[r2SCAN with HSE06 band edges] roterbärite (BiCuPdSe3), N atom occupying a Se lattice site (NSe), site 4a at 0.23 0.63 0.91: transition level above valence band (0/-1) = 0.01 eV, transition level below conduction band (0/-1) = 0.99 eV
[r2SCAN with HSE06 band edges] LiMg4Os2H13 (space group P6_3/mmc), H monovacancy (VH), site 2b at 0 0 0.25 (remark: further charges may be stable): zero phonon line (hole capture at charge 0) = 3.16 eV, relaxation energy (hole capture at charge 0) = 1.16 eV, mean phonon energy (hole capture at charge 0) = 50 meV, lower bound on the Huang Rhys factor (hole capture at charge 0) = 23.4, classical barrier to nonradiative capture (hole capture at charge 0) = 0.85 eV, emission peak if radiative (hole capture at charge 0) = 1.99 eV